Calculated properties

- interstitial Zn near the interface of a-SiO2 on a-InGaZnO4 (interface model 2), depth of 0.7 Å in amorphous SiO2 from interface 1, 4 O neighbor(s) in charge state +2, 4 O neighbor(s) in charge state 0: TASK (remark: one site in one model; includes a wider rearrangement of the stack; the same calculation in HSE06 missed its lab check) trap energy E_T − E_V for the +2/0 transition, with respect to the a-InGaZnO4 valence band 1.90 eV
- V_Ga–3H near the a-Al2O3/a-InGaZnO4 interface, at a depth of 2.2 Å in amorphous InGaZnO4 from interface 1: r2SCAN (remark: one site in one model; the glass itself may hold the carrier; the passivant doesn't stay bonded at the defect; the defect moves or rebonds away from this site; includes a wider rearrangement of the stack; its depth differs with its charge; the same calculation in HSE06 missed its lab check) trap energy E_T − E_V for the +2/0 transition, with respect to the a-InGaZnO4 valence band 0.43 eV
- interstitial O near the interface of amorphous HfO2 on amorphous InGaZnO4, 1.6 Å into the amorphous InGaZnO4 from interface 1, bonded to 1 In + 1 O + 1 Zn at charge 0, bonded to 1 Hf + 1 In + 1 Zn at charge -2: TASK (remark: one site in one model; a metastable level in HSE06; the glass itself may hold the carrier; the same calculation in HSE06 missed its lab check) trap energy E_T − E_V for the 0/-1 transition, with respect to the a-InGaZnO4 valence band 1.57 eV